DFT results

According to rev-vdW-DF2, solid Pt(C10H5F7NO)2 (C10H5F7NO has SMILES [O-]C(=Cc1ccccn1)C(F)(F)C(F)(F)C(F)(F)F) (molecular crystal, SG P21/c, 2 f.u./primitive cell, hypothetical packing modeled on the Pd analog) (remark: this method missed its lab check on differences between like compounds; probably too high, as the crystal has no thermal expansion or disorder; a very soft mode may overstate the entropy and pressure) has a ΔS_sub(298 K, 1 bar) of 260 J/(mol K). At the rev-vdW-DF2 level, the sublimation 1/2 La2(OtBu)2(C5H5)4(s) → LaC14H19O(g) (molecular crystal, SG P21/c, 2 f.u./primitive cell, hypothetical packing modeled on the Er analog) (remark: this method missed its lab check on differences between like compounds; probably too high, as the crystal has no thermal expansion or disorder; a very soft mode may overstate the entropy and pressure) shows a ΔS_sub(298 K, 1 bar) of 273 J/(mol K). At the rev-vdW-DF2 level, solid C4N4S4Si (SMILES S=C=N[Si](N=C=S)(N=C=S)N=C=S) (molecular crystal, SG I41/a, 8 f.u./primitive cell) (remark: this method missed its lab check on differences between like compounds; probably too high, as the crystal has no thermal expansion or disorder; a very soft mode may overstate the entropy and pressure) shows a ΔS_sub(298 K, 1 bar) of 262 J/(mol K). At the rev-vdW-DF2 level, solid Re(C7H11)(CO)3 (C7H11 has SMILES C=C(C)[CH-]C(=C)C) (molecular crystal, SG P21/m, 2 f.u./primitive cell, hypothetical packing modeled on the Mn analog) (remark: this method missed its lab check on differences between like compounds; probably too high, as the crystal has no thermal expansion or disorder) shows a ΔS_sub(298 K, 1 bar) of 207 J/(mol K).